Calculated properties

When triclinic YS2Br2 (P-1) is calculated with DFT-HSE06, the calculated layer band gap is 2.44 eV.